compound	space group	system	method	remark	result
Cr2HfZrN4	P2/m	-	PBE	-	mean atomic volume 10.3 Å^3/atom
TbCr4P2	Pnnm	-	PBE	-	mean atomic volume 13.6 Å^3/atom
ScGaN2	P3m1	at 5 GPa	TASK	-	mh* (harmonic average over directions) 2.220 m₀
nickelskutterudite (NiAs3)	-	-	SevenNet-l3i5 (machine-learned potential)	-	longitudinal sound speed in the polycrystalline material 4.726 km/s; shear sound speed (polycrystalline) 2.316 km/s; Debye temperature from elastic constants 293.3 K
SnGeS2	Pmn2_1, No. 31	-	LDA	doubtful	average electron effective mass 0.26 m₀
Ru3Co	Imm2, No. 44	-	revTPSS	-	N(E) within ~0.2 eV of EF 0.989 states/eV per atom; ⟨vF⟩ 4.097 10⁵ m/s; DOS spin polarization near EF 1.76 %; maximum site-projected spin moment 0.752 μB
CrPS4	-	sheet	PBEsol	-	ionization energy 5.64 eV
dhcp cobalt metal	P6_3/mmc, No. 194	-	r2SCAN	-	lowest Γ-point phonon frequency excluding acoustic modes (imaginary reported as negative) 101.0 cm⁻¹
ThBi2	P4/nmm, No. 129	-	PET-OMat-S (machine-learned potential)	-	ΔHf -0.50 eV atom⁻¹
HfZrO4 (hafnium zirconate)	P-4m2, No. 115	-	SevenNet-0+D3(BJ) (machine-learned potential)	-	mean atomic volume 11.2 Å^3/atom
Cd5Se4Te	I-4m2, No. 119	-	PBEsol	-	average electron effective mass 0.04 m₀
GeTe (germanium monotelluride)	-	two-dimensional crystal	HSE06	-	computed band gap 0.84 eV